Computed values

Within transition-state theory on rev-vdW-DF2//r2SCAN+rVV10, the reaction MoO2Cl2 → MoO2Cl* + Cl* at a full inhibitor layer of trimethoxy(propyl)silane (bound by Si(nPr)(OMe)3 → SiC5H13O2* + CH3O*; 1.3 per nm²), less one molecule per cell, on pristine C54-TiSi2(001) (supercell area 1.57 nm², p_gas = 10 Pa) (remark: not checked against measurements; an upper limit; other bonds change too; the inhibitors move aside, over an unknown barrier; the slab has a lower form; with estimated vibrations) is found to have a log10 of the net rate per site in s⁻¹, ignoring competing reactions (250 °C) of 4.2, a log10 of the net rate per site in s⁻¹, ignoring competing reactions (400 °C) of 4.2 and a log10 of the net rate per site in s⁻¹, ignoring competing reactions (550 °C) of 4.1. The etch step (*Si)GeHF2 + HCl(g) → *SiH + GeHClF2(g) (HCl breaking the last Ge-Si back bond) on hydrogen-terminated silicon (111) with one Si-H bond per top-layer atom (lateral cell size: 1.15 nm²) was studied in HSE06-D3(BJ)//r2SCAN+rVV10 (remark: its k-points omit Γ, so the gap may be too wide), where its computed gap of the thin slab with its surface states (before the step) equals 1.85 eV, its highest occupied level of the slab (before the step, relative to vacuum) equals -5.75 eV, its lowest unoccupied level of the slab (before the step, relative to vacuum) equals -3.90 eV, its computed gap of the thin slab with its surface states (at the transition state) equals 1.85 eV, its computed gap of the thin slab with its surface states (after the step, with any gaseous product gone) equals 1.85 eV and its highest occupied level of the slab (after the step, with any gaseous product gone, relative to vacuum) equals -5.27 eV. The reaction O-[C4H12NSi]* + Hf(NEtMe)4 → O-Hf(NEtMe)3* + [C4H12NSi]NEtMe (Hf(NEtMe)4 = tetrakis(ethylmethylamido)hafnium) at a full inhibitor layer of bis(dimethylamino)dimethylsilane (bound by SiMe2(NMe2)2 + H* → SiC4H12N* + C2H7N; 2.1 per nm²), less one molecule per cell, on a-SiO2 with a surface OH coverage of 4.1 per nm² (1.45 nm² periodic slab model) was studied in HSE06-D3(BJ)//r2SCAN+rVV10 (remark: not checked against measurements; one patch of a glass that a learned potential made; the reference layer relaxed to a lower form; the slab has a lower form), where its transition-state energy (relative to the separated reactants) equals 1.18 eV, its activation barrier (from the adsorbed state) equals 2.19 eV, its reaction energy (from the separated reactants to the adsorbed products) equals -0.59 eV and its reaction energy (from the separated reactants to the separated products) equals -0.11 eV. Within CCSD(T)//PBE0-D3(BJ), the gas-phase reaction InMe3(OMe2) → InMe3 + Me2O is found to have a bond dissociation enthalpy at 298 K of 54.1 kJ/mol. the gas-phase reaction Al(CH3CH(CH3)O)(CH3)2 → Al(CH3CH(CH3)O)(CH3) + CH3 was studied in r2SCAN-D4//PBE0-D3(BJ) (remark: not checked against measurements), where its reaction enthalpy at 298 K equals 318.9 kJ/mol. Ru_2 cluster on the clean α-Al2O3(0001) surface (lowest-energy structure lying parallel to the surface) was studied in r2SCAN+rVV10 (remark: the flat form isn't level), where its shortest Ru-Ru distance within the cluster equals 2.18 Å, its shortest distance to a surface O atom equals 2.04 Å, its net Bader charge on the cluster equals -0.10 e, its net Hirshfeld spin moment on the cluster equals 2.2 μB and its adhesion energy against the free cluster frozen in this shape (positive if bound) equals 3.26 eV. A Zn atom (bonded to 3 O at 1.83 to 2.01 Å) in low-density amorphous InGaZnO4 (4.75 g/cm³) (non-defective cell, melt-quench realization 2) was studied in LAK on r2SCAN geometries (remark: such values missed their lab check; a learned potential made the glass), where its quadrupole coupling C_Q of ⁶⁷Zn equals 51.6 MHz. Within r2SCAN with semicore states, an O atom (bonded to 2 In and 1 Ga at 1.91 to 2.16 Å) in amorphous 4:2:3 indium-gallium-zinc oxide (non-defective cell, melt-quench realization 4) (remark: such values missed their lab check; a learned potential made the glass) is found to have a quadrupole coupling C_Q of ¹⁷O of 3.86 MHz. Within a mean-field microkinetic model on RPBE//rev-vdW-DF2 (worse than guessing on published processes), thermal ALD growth of CoAl on aluminum/cobalt-terminated CoAl(110) by successive exposures to Co(N,N'-dimethylacetamidinate)2, AlI3 and then H2 (doses: 10 Pa for 2 s then 100 Pa for 10 s then 100 Pa for 10 s, with 5 s purges, Me-amd: N,N'-dimethylacetamidinate) (remark: this model missed its lab check; the model has no sink for the precursor's carbon, so any that stays limits growth; no growth of CoAl; that may be false, as this functional puts deposition too far uphill) is found to have a net Al growth per cycle (300 °C) of 0.00 atoms/nm², a net Co growth per cycle (300 °C) of 0.00 atoms/nm², a net Al growth per cycle (400 °C) of -0.028 atoms/nm² and a net Co growth per cycle (400 °C) of -0.028 atoms/nm². CH3Cl(a) → CH3(a) + Cl(a) on NiSi(111)-Ni/Si was studied in RPBE//rev-vdW-DF2 (remark: the reactant is unbound in this method, so this means little), where its activation barrier from the adsorbed reactant equals 0.46 eV. the reactant complex of the gas-phase oxidative addition Rh(acac) + N2H4 → Rh(acac)(NH2)2 (triplet; acac: acetylacetonate) was studied in ωB97M-V//ωB97X-D3(BJ) (remark: not checked against measurements; a ground state's spin is unsure), where its enthalpy at 298 K relative to the separated reactants equals -119.8 kJ/mol. Within r2SCAN on HSE06 geometries, Cu on Ga's site in β-Ga2O3 [C2/m] (charge 0, spin 1, on the Ga site with 6 O at a mean 2.00 Å, about Cs symmetry) is found to have a net spin on all the Cu atoms of 1.03 electrons, a net spin on all the Ga atoms of 0.01 electrons and a net spin on all the O atoms of 0.96 electrons. Within scalar-relativistic r2SCAN, the isolated neutral Hf–Ta diatomic system (lowest electronic state located, positive if the negative end points away from Ta) is found to have a dipole moment (0.9 Å apart) of 0.05 D, a dipole moment (1 Å apart) of 0.09 D, a dipole moment (1.1 Å apart) of 0.09 D, a dipole moment (1.2 Å apart) of 0.03 D, a dipole moment (1.3 Å apart) of -0.03 D and a dipole moment (1.4 Å apart) of -0.19 D. Within DFT-r2SCAN, HfO2 [P21/c] (baddeleyite structure, axes a < b < c, β = 100°, in shear on (110) along [00-1], other stresses relaxed) is found to have a strain energy (at 1.4% shear strain) of 0.6 meV/atom, a strain energy (at 3.5% shear strain) of 4.0 meV/atom, a strain energy (at 7% shear strain) of 15.8 meV/atom, a strain energy (at 8.8% shear strain) of 24.4 meV/atom, a strain energy (at 10.5% shear strain) of 34.5 meV/atom and a strain energy (at 11.3% shear strain) of 39.4 meV/atom. The close-packed steps (A and B in turn) on the (0001) surface of Ti [P63/mmc] (unreconstructed, one layer high, from the vicinal (01-14) surface with terraces 5.0 Å wide, mean of two alternating steps) was studied in DFT-PBEsol (remark: such dipoles came out smaller than the few measured ones), where its step dipole moment per period (positive if it lowers the work function) equals 0.338 D. Within DFT-r2SCAN, Mn at the Cu(111)/TiN(111) coincidence interface with N-terminated TiN (solute coverage 1 atom per 0.66 nm², 4:3 coincidence cell, 30° rotation, TiN strained -2.4% and -2.4%) (remark: this method missed its lab check; an idealized interface, with no sites tried inside the TiN) is found to have a Rice-Wang change in the work of separation per solute atom (negative if embrittling) (solute on the TiN fracture surface) of -1.02 eV and a change in the work of separation per area (solute on the TiN fracture surface) of -0.25 J/m².